Calculated properties

gaseous Al(CF3)Cl, name: chloro(trifluoromethyl)aluminium
functional: r²SCAN-D4//ωB97X-D3(BJ)
remark: not checked against measurements
ionisation energy (vertical): 8.86 eV
AIE (cation rearranges): 6.58 eV
EA (vertical): 1.66 eV
electron affinity (adiabatic): 2.18 eV
vertical detachment energy of the anion: 2.58 eV

gaseous CrO2Br, name: bromodioxochromium
functional: CCSD(T)//ωB97X-D3(BJ)
remark: not checked against measurements; spin-contaminated
ionisation energy (vertical): 10.98 eV
EA (vertical): 3.05 eV
electron affinity (adiabatic): 3.53 eV

gaseous SiH3(NMe2), name: (dimethylamino)silane
functional: r²SCAN-D4//ωB97X-D3(BJ)
remark: not checked against measurements
ionisation energy (vertical): 8.26 eV
adiabatic IE: 7.83 eV

gaseous Ru(allyl)Br, name: (allyl)bromoruthenium
functional: PBE0-D3(BJ)//ωB97X-D3(BJ)
remark: not checked against measurements
ionisation energy (vertical): 8.06 eV
EA (vertical): 1.56 eV
electron affinity (adiabatic): 1.68 eV
vertical detachment energy of the anion: 1.75 eV

gaseous GeMe2Cl, name: chlorodimethylgermanium
functional: CCSD(T)//ωB97X-D3(BJ)
remark: not checked against measurements
ionisation energy (vertical): 8.02 eV
adiabatic IE: 6.94 eV
EA (vertical): 1.27 eV
electron affinity (adiabatic): 2.06 eV
vertical detachment energy of the anion: 2.69 eV

gaseous V(OiPr)3, name: triisopropoxovanadium
functional: r²SCAN-D4//ωB97X-D3(BJ)
remark: not checked against measurements
ionisation energy (vertical): 6.57 eV
adiabatic IE: 5.85 eV
EA (vertical): 0.10 eV
electron affinity (adiabatic): 0.68 eV
vertical detachment energy of the anion: 1.39 eV

gaseous Sb(OEt)3, name: triethoxoantimony
functional: B2GP-PLYP-D3(BJ)//ωB97X-D3(BJ)
remark: not checked against measurements
ionisation energy (vertical): 9.58 eV
AIE (cation rearranges): 8.38 eV
electron affinity (adiabatic): 0.21 eV
vertical detachment energy of the anion: 2.03 eV

gaseous NiCl2(NMe3), name: dichloro(trimethylamine)nickel
functional: B2GP-PLYP-D3(BJ)//ωB97X-D3(BJ)
remark: not checked against measurements
ionisation energy (vertical): 9.90 eV
adiabatic ionization energy (cation is a weakly bound complex of fragments): 8.88 eV
EA (vertical): 2.22 eV
electron affinity (adiabatic): 2.37 eV
vertical detachment energy of the anion: 2.52 eV

gaseous Sn(OtBu)4, name: tetrakis(tert-butoxo)tin
functional: B2GP-PLYP-D3(BJ)//ωB97X-D3(BJ)
remark: not checked against measurements
ionisation energy (vertical): 9.50 eV
AIE (cation rearranges): 8.24 eV
electron affinity (adiabatic): 0.88 eV
vertical detachment energy of the anion: 2.35 eV

gaseous MnBr(CO)2, name: bromodicarbonylmanganese
functional: ωB97M-V//ωB97X-D3(BJ)
remark: not checked against measurements
ionisation energy (vertical): 7.48 eV
adiabatic IE: 6.92 eV

gaseous Ni(CO)(PF3), name: carbonyl(trifluorophosphine)nickel
functional: B2GP-PLYP-D3(BJ)//ωB97X-D3(BJ)
remark: not checked against measurements; the double hybrid and the other functionals disagree
ionisation energy (vertical): 9.38 eV
adiabatic IE: 8.81 eV

gaseous MoOBr, name: bromooxomolybdenum
functional: PBE0-D3(BJ)//ωB97X-D3(BJ)
remark: not checked against measurements
ionisation energy (vertical): 8.39 eV
adiabatic IE: 8.21 eV
EA (vertical): 1.29 eV

gaseous RuOBr2, name: dibromooxoruthenium
functional: CCSD(T)//ωB97X-D3(BJ)
remark: not checked against measurements; a ground state's spin is unsure; spin-contaminated
ionisation energy (vertical): 9.37 eV
adiabatic IE: 9.36 eV
EA (vertical): 2.68 eV
electron affinity (adiabatic): 3.03 eV

gaseous Mo(PMe3)2, name: bis(trimethylphosphine)molybdenum
functional: ωB97M-V//ωB97X-D3(BJ)
remark: not checked against measurements
ionisation energy (vertical): 4.11 eV
adiabatic IE: 4.03 eV

gaseous POBr3, name: tribromooxophosphorus
functional: PBE0-D3(BJ)//ωB97X-D3(BJ)
remark: not checked against measurements
ionisation energy (vertical): 10.67 eV
adiabatic IE: 10.38 eV
EA (vertical): 1.09 eV
electron affinity (adiabatic): 2.33 eV
vertical detachment energy of the anion: 3.41 eV

gaseous SnMe2(tBu), name: (tert-butyl)dimethyltin
functional: B2GP-PLYP-D3(BJ)//ωB97X-D3(BJ)
remark: not checked against measurements
ionisation energy (vertical): 6.93 eV
adiabatic IE: 6.14 eV
EA (vertical): 1.04 eV
electron affinity (adiabatic): 1.67 eV
vertical detachment energy of the anion: 2.04 eV

gaseous MoF3Cl2, name: dichlorotrifluoromolybdenum
functional: r²SCAN-D4//ωB97X-D3(BJ)
remark: not checked against measurements
ionisation energy (vertical): 9.44 eV
adiabatic IE: 9.21 eV
EA (vertical): 2.74 eV
electron affinity (adiabatic): 3.30 eV
vertical detachment energy of the anion: 3.60 eV

gaseous SiF3(OCH2CF3), name: trifluoro(2,2,2-trifluoroethoxy)silane
functional: ωB97M-V//ωB97X-D3(BJ)
remark: not checked against measurements
ionisation energy (vertical): 12.51 eV
adiabatic IE: 11.34 eV

gaseous MoClI, name: chloroiodomolybdenum
functional: PBE0-D3(BJ)//ωB97X-D3(BJ)
remark: not checked against measurements
ionisation energy (vertical): 8.44 eV
adiabatic IE: 8.36 eV
electron affinity (adiabatic): 2.62 eV

gaseous CCl, name: chloromethylidyne radical
functional: B2GP-PLYP-D3(BJ)//ωB97X-D3(BJ)
remark: not checked against measurements
ionisation energy (vertical): 9.10 eV
EA (vertical): 0.86 eV
vertical detachment energy of the anion: 1.56 eV

gaseous InH(NH2), name: amidohydridoindium
functional: PBE0-D3(BJ)//ωB97X-D3(BJ)
remark: not checked against measurements
ionisation energy (vertical): 7.76 eV
EA (vertical): 0.99 eV

gaseous SnEtCl2, name: dichloro(ethyl)tin
functional: B2GP-PLYP-D3(BJ)//ωB97X-D3(BJ)
remark: not checked against measurements
ionisation energy (vertical): 8.50 eV
adiabatic IE: 7.65 eV
EA (vertical): 2.42 eV
electron affinity (adiabatic): 3.06 eV
vertical detachment energy of the anion: 3.43 eV

gaseous As(OH)2, name: dihydroxoarsenic
functional: CCSD(T)//ωB97X-D3(BJ)
remark: not checked against measurements
ionisation energy (vertical): 7.79 eV
adiabatic IE: 7.48 eV
EA (vertical): 0.27 eV
electron affinity (adiabatic): 0.82 eV
vertical detachment energy of the anion: 1.05 eV

gaseous SH(NMe2), name: (dimethylamido)hydridosulfur
functional: PBE0-D3(BJ)//ωB97X-D3(BJ)
remark: not checked against measurements
ionisation energy (vertical): 8.97 eV
adiabatic IE: 7.64 eV
adiabatic electron affinity (anion is a weakly bound complex of fragments): 0.20 eV
vertical detachment energy of the anion (weakly bound fragments): 2.65 eV

gaseous OsI, name: osmium monoiodide
functional: B2GP-PLYP-D3(BJ)//ωB97X-D3(BJ)
remark: not checked against measurements; includes a large, rough spin-orbit shift; not a one-electron transition, so may not be a spectrum's first strong band
ionisation energy (vertical): 8.13 eV

gaseous Si(NMe2)(OMe)3, name: (dimethylamino)trimethoxysilane
functional: PBE0-D3(BJ)//ωB97X-D3(BJ)
remark: not checked against measurements
ionisation energy (vertical): 8.22 eV
adiabatic IE: 7.53 eV

gaseous NiCl2, name: nickel dichloride
functional: B2GP-PLYP-D3(BJ)//ωB97X-D3(BJ)
remark: not checked against measurements
ionisation energy (vertical): 11.40 eV
electron affinity (adiabatic): 3.43 eV
vertical detachment energy of the anion: 3.55 eV

gaseous CH2Br2, name: dibromomethane
functional: ωB97M-V//ωB97X-D3(BJ)
ionisation energy (vertical): 10.40 eV

gaseous YBr2(NH2), name: amidodibromoyttrium
functional: PBE0-D3(BJ)//ωB97X-D3(BJ)
remark: not checked against measurements
ionisation energy (vertical): 9.61 eV
adiabatic IE: 8.88 eV
EA (vertical): 1.00 eV
electron affinity (adiabatic): 1.12 eV
vertical detachment energy of the anion: 1.28 eV

gaseous Ga(SH)3, name: tris(sulfanyl)gallium
functional: r²SCAN-D4//ωB97X-D3(BJ)
remark: not checked against measurements
ionisation energy (vertical): 9.32 eV
adiabatic IE: 9.19 eV
electron affinity (adiabatic): 1.14 eV
vertical detachment energy of the anion: 2.19 eV

gaseous BMe2(NEtMe), name: (ethylmethylamino)dimethylborane
functional: CCSD(T)//ωB97X-D3(BJ)
ionisation energy (vertical): 8.97 eV

gaseous GeBrI, name: bromoiodogermylene
functional: B2GP-PLYP-D3(BJ)//ωB97X-D3(BJ)
ionisation energy (vertical): 9.30 eV